DFT results

AlNaCs2As2 (Ibam, orthorhombic) by a fit to the RPA's screening (on r²SCAN's bands) => inverse screening length μ 1.13 Å⁻¹
Tl2I3Br (I4mm, tetragonal) by a fit to the RPA's screening (on r²SCAN's bands) => inverse screening length μ 1.10 Å⁻¹